DFT results

## Cd1 Pb3 Te4 in R-3m, ε_biax = +2.4% in the (0001) plane
DFT-HSE06 results
lattice constant a: 4.641 Å
lattice parameter c: 43.19 Å
crystal density: 7.696 g/cm3
average nearest-neighbor distance: 3.204 Å
minimum first-shell coordination distance d_min of Pb: 3.257 Å
longest Pb bond length in the first coordination shell: 3.281 Å

## CrSn4C5 in P3m1
DFT-PBEsol results
magnetization M: 0.2 μ_B/atom